DFT results

LDA run on TiO₂:Sn (rutile, 1 Sn_Ti in 8 f.u.), film orientation: (101), in-plane lattice: clamped to IrO₂, space group: P1̄, axes: ideal rutile cell (remark: not checked against measurements; for one orientation of the dopants) finished: lattice constant a = 4.612 Å, lattice constant b = 4.440 Å, lattice constant c = 2.965 Å, volume per formula unit = 30.35 Å³, largest deviation of a cell angle from 90° = 1.0 degrees
HSE06 run on vacancy-compensated Er-doped Pca2₁ HfO₂, Er on 12.5% of cation sites and vacancies on 3.12% of O sites, zero pressure, one Hf₂₈Er₄O₆₂ SQS (remark: not checked against measurements) finished: lattice constant a = 5.257 Å, lattice constant b = 5.071 Å, lattice constant c = 5.121 Å
transition-state theory on r²SCAN+rVV10 run on bare Ru(0001), reaction Hf(NO3)4 → HfN4O12* (with its ring open) at a full inhibitor layer of aniline (bound by aniline → C6H6N* + ½ H2; 1.9 per nm²), 1.57 nm² cell, gas at 10 Pa (remark: not checked against measurements; from a constrained structure, not a true saddle; with estimated vibrations) finished: log10 of the net rate per site in s⁻¹, ignoring competing reactions (150 °C) = 4.1, log10 of the net rate per site in s⁻¹, ignoring competing reactions (250 °C) = 4.0, log10 of the net rate per site in s⁻¹, ignoring competing reactions (350 °C) = 4.0
B2GP-PLYP-D3(BJ)//ωB97X-D3(BJ) run on gas-phase dissociative ionization e⁻ + TiF(NMe2) → Ti(NMe2) + F⁺ + 2 e⁻ (remark: not checked against measurements; a ground state's spin is unsure) finished: thermochemical threshold energy at 0 K = 23.93 eV
r2SCAN run on added oxygen atom in amorphous Ta₃₆Si₁₄N₅₀, in one cell, at the most stable site, with nearby atoms Si 1.66, Ta 1.99, Ta 2.14 Å away, without zero-point energy (remark: not checked against measurements; a learned potential made the glass) finished: solution energy at the most stable site (per atom, from triplet O2 gas) = -4.56 eV
B3LYP-D4/C-PCM with no outer waters run on [Ru(C₂H₃N₃)₂(H₂O)₄]³⁺ dissolved in water, octahedral, doublet, ligand bound by 2 ring N, protonated at ring N ×2; ligand, in any protonation state: 1,2,4-triazole finished: highest harmonic wavenumber = 3788 cm-1
r²SCAN ΔSCF run on amorphous HfO₂ layer between (001)-oriented Ti₃AlC electrodes, Al atom (bonded to 8 Ti at 2.65 to 2.92 Å; in the electrode's outer plane) in a stack (remark: atoms' shifts narrowly missed their lab check; one small model of the interface; the stack's own moments are left out; the frozen core made Al's shifts 12% off in test molecules) finished: core-level Al 2p binding-energy shift (relative to the mean line inside the electrode) = -0.40 eV
r2SCAN run on wurtzite AlN (P63mc), In migration by the vacancy mechanism, path: the lowest for long-range travel within one plane, on Al's site, paired with a vacancy of Al, charge -3 (remark: not checked against measurements) finished: migration barrier = 2.39 eV
rev-vdW-DF2//r²SCAN+rVV10 run on H-covered 4H-SiC(0001) with bilayer steps, reaction H* → H(g) (desorption of a radical) at a surface C atom at a step's edge, 2.62 nm² cell (remark: not checked against measurements) finished: desorption energy = 4.53 eV
LAK on r²SCAN geometries run on amorphous In-Zn-O with In:Zn = 1:1, O atom (bonded to 2 In and 2 Zn; 2.90 Å from the defect) at an O vacancy (charge 0; the missing O was bonded to 3 In; nearest metals In at 1.8 Å, In at 1.9 Å, In at 2.7 Å, Zn at 3.0 Å and Zn at 3.3 Å) (remark: such values missed their lab check; a learned potential made the glass) finished: quadrupole coupling C_Q of ¹⁷O = 2.23 MHz
r2SCAN run on amorphous InGaZnO4 (cooled at 3 K/ps), In atom (bonded to 5 O; 3.86 Å from the defect) at interstitial H (charge +1; as a hydroxyl; nearest metals Zn at 2.4 Å, Zn at 2.5 Å, In at 2.6 Å, In at 2.8 Å and Ga at 3.3 Å) (remark: such values missed their lab check, which had only other elements; a learned potential made the glass) finished: quadrupole coupling C_Q of ¹¹⁵In = -304 MHz, field-gradient asymmetry η = 0.73
r2SCAN run on Si, vacancy-assisted diffusion of substitutional Ga on Si sites, path: the lowest for long-range travel, charge -1 (remark: this method missed its lab check) finished: lowest principal value of the saddle's elastic dipole less the ground state's orientation average (positive if it expands the crystal) = -20.1 eV, middle principal value of the saddle's elastic dipole less the ground state's orientation average (positive if it expands the crystal) = -3.7 eV, highest principal value of the saddle's elastic dipole less the ground state's orientation average (positive if it expands the crystal) = -1.8 eV